Lu3O4I in P4/mmm by PET-MAD-S 1.6 (machine-learned potential) -> polycrystalline shear modulus in the Voigt-Reuss-Hill approximation 42.13 GPa, polycrystalline Young's modulus (Hill) 107.9 GPa, elastic stiffness c11 206.7 GPa, elastic stiffness c12 64.17 GPa, elastic stiffness c13 18.86 GPa, elastic stiffness c33 144.8 GPa
CrMn₃S₆ in R-3 by MACE-MPA-0 (machine-learned potential) -> polycrystalline shear modulus in the Voigt-Reuss-Hill approximation 34.10 GPa, polycrystalline Young's modulus (Hill) 72.07 GPa, elastic stiffness c11 78.06 GPa, elastic stiffness c12 0.96 GPa, elastic stiffness c13 10.40 GPa, elastic stiffness c33 47.66 GPa
Ga₂AlB₂P₅ in R3m by PET-MAD-S 1.6 (machine-learned potential) -> polycrystalline shear modulus in the Voigt-Reuss-Hill approximation 71.10 GPa, polycrystalline Young's modulus (Hill) 174.2 GPa, elastic stiffness c11 199.1 GPa, elastic stiffness c12 54.14 GPa, elastic stiffness c13 48.55 GPa, elastic stiffness c33 253.9 GPa
NaAgBaCoV2O8 in P3m1 by PET-OMat-S (machine-learned potential) -> polycrystalline shear modulus in the Voigt-Reuss-Hill approximation 16.69 GPa, polycrystalline Young's modulus (Hill) 46.63 GPa, elastic stiffness c11 112.5 GPa, elastic stiffness c12 68.67 GPa, elastic stiffness c13 50.00 GPa, elastic stiffness c33 116.3 GPa
Ni6N in P-31m by MACE-MPA-0 (machine-learned potential) -> polycrystalline shear modulus in the Voigt-Reuss-Hill approximation 84.34 GPa, polycrystalline Young's modulus (Hill) 223.2 GPa, elastic stiffness c11 340.2 GPa, elastic stiffness c12 155.3 GPa, elastic stiffness c13 143.3 GPa, elastic stiffness c33 333.1 GPa
Cs₂CaZn₂S₄ in C2/m, in the unit cell of Cs₂CaCd₂S₄ by PET-OMAD-S (machine-learned potential) -> polycrystalline shear modulus in the Voigt-Reuss-Hill approximation 13.77 GPa, polycrystalline Young's modulus (Hill) 33.48 GPa, isotropic Poisson ratio (VRH) 0.215, isotropic aggregate V_P 3.188 km s⁻¹, transverse wave speed c_T in a polycrystalline solid 1.920 km s⁻¹, θ_D from elastic constants 208.4 K
CoCu₃ in Cmmm by EAM (force field) -> polycrystalline shear modulus in the Voigt-Reuss-Hill approximation 55.52 GPa, polycrystalline Young's modulus (Hill) 146.0 GPa, isotropic Poisson ratio (VRH) 0.315, isotropic aggregate V_P 4.802 km s⁻¹, transverse wave speed c_T in a polycrystalline solid 2.498 km s⁻¹, θ_D from elastic constants 367.2 K
Na₂H₄ScO₄Cl in P4/nmm by MACE-MPA-0+D3(BJ) (machine-learned potential) -> polycrystalline shear modulus in the Voigt-Reuss-Hill approximation 8.21 GPa, polycrystalline Young's modulus (Hill) 22.51 GPa, elastic stiffness c11 31.28 GPa, elastic stiffness c12 26.93 GPa, elastic stiffness c13 26.68 GPa, elastic stiffness c33 40.28 GPa